Formula  Space group  Case  Functional  Remark  Result
cubic Au(111) on a GaSe(0001) [P6<sub>3</sub>/mmc] substrate  -  -  r2SCAN+rVV10  this method failed a lab check: work of separation  work of separation 0.492 J/m²
trigonal PtS<sub>2</sub>(0001) on top of rhombohedral Al<sub>2</sub>O<sub>3</sub>(0001)  -  -  r2SCAN+rVV10 with HSE06 band edges  -  hole barrier from PtS<sub>2</sub> into Al<sub>2</sub>O<sub>3</sub> 1.26 eV; electron barrier from Al<sub>2</sub>O<sub>3</sub> into PtS<sub>2</sub> -5.74 eV
rhombohedral Sr<sub>2</sub>NBr(10-14) on top of rhombohedral Sr<sub>2</sub>NI(10-14)  -  -  r2SCAN+rVV10 with HSE06 band edges  -  hole barrier from Sr<sub>2</sub>NBr into Sr<sub>2</sub>NI -0.145 eV; electron barrier from Sr<sub>2</sub>NI into Sr<sub>2</sub>NBr -0.0657 eV
PdGe deposited on AlGaAs<sub>2</sub>(110)  -  -  DFT (r2SCAN)  -  interface energy E<sub>int</sub> 0.937 J/m²
Ti<sub>2</sub>GaC MAX phase  -  -  DFT (r2SCAN)  -  calculated bandgap energy 0.00 eV
Im-3m Ta(100) on P43212 Y2Ge2O7(001)  -  -  r2SCAN+rVV10  -  d<sub>min</sub> (film–substrate) 1.82 Å
I-43d Cu15Si4(100) on Cmcm SnSe(010)  -  -  r2SCAN+rVV10  -  d<sub>min</sub> (film–substrate) 2.48 Å; potential step due to the interface dipole 0.781 eV
Ni(111)/SnO2-terminated BaSnO<sub>3</sub>(001) interface  -  -  r2SCAN+rVV10  -  metal–substrate distance 2.04 Å
KTaO3/La0.5Y0.5ScO3 on LaScO3(001)  -  -  a dielectric-dependent hybrid+SOC  -  hole barrier from KTaO<sub>3</sub> into La<sub>0.5</sub>Y<sub>0.5</sub>ScO<sub>3</sub> 0.0552 eV; calculated energy gap of KTaO<sub>3</sub> 3.65 eV; calculated energy gap of La<sub>0.5</sub>Y<sub>0.5</sub>ScO<sub>3</sub> 6.18 eV
tetragonal BaCu<sub>2</sub>O<sub>2</sub>(001) on top of cubic Ge(100)  -  -  r2SCAN+rVV10 with HSE06 band edges  -  hole barrier from BaCu<sub>2</sub>O<sub>2</sub> into Ge -1.70 eV; electron barrier from Ge into BaCu<sub>2</sub>O<sub>2</sub> 0.218 eV
Fe<sub>12</sub>GaSi<sub>3</sub>  R-3m, No. 166  -  DFT (r2SCAN)  -  magnetic moment 1.71 μB per atom
monolayer BiOBr on Al(111)  -  -  r2SCAN+rVV10 with HSE06 band edges  this method failed a lab check: a barrier's change between two contacts, against spectra  n-type Schottky barrier -0.343 eV; p-type Schottky barrier 3.45 eV
Zr<sub>6</sub>Cu<sub>16</sub>Al<sub>7</sub>  Fm-3m, No. 225  (2 1 1)-oriented surface  DFT (r2SCAN)  -  surface energy per unit area 2.10 J/m²
orthorhombic PdS<sub>2</sub>(001) on top of tetragonal BaTiO<sub>3</sub>(110), coincidence cell 2  -  -  r2SCAN+rVV10 with HSE06 band edges  -  hole barrier from PdS<sub>2</sub> into BaTiO<sub>3</sub> 2.60 eV; electron barrier from BaTiO<sub>3</sub> into PdS<sub>2</sub> 0.218 eV
Fm-3m CoSi2(110) on Immm Li2PdO2(001)  -  -  r2SCAN+rVV10  -  d<sub>min</sub> (film–substrate) 2.20 Å; potential step due to the interface dipole 1.51 eV
cubic MgO(100) on top of cubic ZnSe(110)  -  -  r2SCAN+rVV10 with HSE06 band edges  -  hole barrier from MgO into ZnSe -0.100 eV; electron barrier from ZnSe into MgO 4.25 eV